RbK2Br3 (Immm)
functional: r2SCAN+SOC
hole-band spin splitting: 0.00 meV
valence-band spin-splitting constant: 0.00 eV Å
conduction-band spin splitting: 0.00 meV
SOC-induced spin-splitting parameter α (conduction band): 0.00 eV Å

BaSbSe2F (P4/nmm, tetragonal)
functional: r2SCAN+SOC
hole-band spin splitting: 0.00 meV
valence-band spin-splitting constant: 0.00 eV Å
conduction-band spin splitting: 0.00 meV
SOC-induced spin-splitting parameter α (conduction band): 0.00 eV Å

cubic Rb2SnI6
functional: r2SCAN+SOC
hole-band spin splitting: 0.00 meV
valence-band spin-splitting constant: 0.00 eV Å
conduction-band spin splitting: 0.00 meV
SOC-induced spin-splitting parameter α (conduction band): 0.00 eV Å

Fr3Cl2F (P-3m1, trigonal)
functional: r2SCAN+SOC
hole-band spin splitting: 0.00 meV
valence-band spin-splitting constant: 0.00 eV Å
conduction-band spin splitting: 0.00 meV
SOC-induced spin-splitting parameter α (conduction band): 0.00 eV Å

C5H6BrNO4S (P21/c, monoclinic)
functional: r2SCAN+SOC
hole-band spin splitting: 0.00 meV
valence-band spin-splitting constant: 0.00 eV Å
conduction-band spin splitting: 0.00 meV
SOC-induced spin-splitting parameter α (conduction band): 0.00 eV Å

Th2O(PO4)2 (Cmce)
functional: r2SCAN+SOC
hole-band spin splitting: 0.00 meV
valence-band spin-splitting constant: 0.00 eV Å
conduction-band spin splitting: 0.00 meV
SOC-induced spin-splitting parameter α (conduction band): 0.00 eV Å

K2Hg(NO3)2 (C2/m)
functional: r2SCAN+SOC
hole-band spin splitting: 0.00 meV
valence-band spin-splitting constant: 0.00 eV Å
conduction-band spin splitting: 0.00 meV
SOC-induced spin-splitting parameter α (conduction band): 0.00 eV Å

RbK2GeSe3 (C2/m, monoclinic)
functional: r2SCAN+SOC
hole-band spin splitting: 0.00 meV
valence-band spin-splitting constant: 0.00 eV Å
conduction-band spin splitting: 0.00 meV
SOC-induced spin-splitting parameter α (conduction band): 0.00 eV Å